{"formula": "P63/mmc Ti(10-10) on Pm-3m TlBr(110)", "xc": "r²SCAN+rVV10", "remark": "this method failed a lab check: work of separation", "work of separation [J/m²]": 1.83}
{"formula": "AlN(10-10) (P6_3mc)/KO(110) (Cmce) junction", "xc": "r²SCAN+rVV10", "work of separation [J/m²]": 1.68, "shortest distance across [Å]": 1.84, "interface dipole [eV]": 2.70}
{"formula": "P63/mmc Ru(10-10) on Pmc21 AlGaN2(010) [wurtzite (10-10)], fit 2", "xc": "r²SCAN+rVV10", "remark": "this method failed a lab check: work of separation", "work of separation [J/m²]": 2.87}
{"formula": "V2O5(001) (P2_1/m)/SrF2(111) (Fm-3m) junction", "xc": "r²SCAN+rVV10", "work of separation [J/m²]": 0.217, "shortest distance across [Å]": 2.71, "interface dipole [eV]": -0.249}
{"formula": "NiSi(011) (Pnma)/MoP2(010) (Cmc2_1) junction", "xc": "r²SCAN+rVV10", "work of separation [J/m²]": 2.85, "shortest distance across [Å]": 2.19, "contact potential [eV]": -0.0581}
{"formula": "LiF(100) (Fm-3m)/CdF2(111) (Fm-3m) junction", "xc": "r²SCAN+rVV10", "work of separation [J/m²]": 0.397, "shortest distance across [Å]": 1.94, "interface dipole [eV]": -0.577}
{"formula": "Fm-3m ScB12(100) on Fm-3m RbI(100)", "xc": "r²SCAN+rVV10", "remark": "this method failed a lab check: work of separation", "work of separation [J/m²]": 0.598}
{"formula": "BaO(100) (Fm-3m)/BaSi2O5(100) (Pnma) junction", "xc": "r²SCAN+rVV10", "work of separation [J/m²]": 0.565, "shortest distance across [Å]": 2.57, "interface dipole [eV]": 0.229}